* MnNi$_5$P (P4/mmm, No. 123): PET-OMat-S (machine-learned potential) min. optical phonon freq. at Γ (imag. as negative) 144.7 cm^-1
* Ga$_2$Al$_4$P$_3$Sb$_3$ (P-4m2, No. 115): DFT-PBEsol min. optical phonon freq. at Γ (imag. as negative) 47.63 cm^-1, average lattice thermal conductivity at 300 K 19.99 W/m·K, κ$_L$ perpendicular to c at 300 K 23.93 W/m·K, lattice thermal conductivity in the c direction at 300 K 12.09 W/m·K, average κ$_L$ at 300 K (isotopically pure) 20.43 W/m·K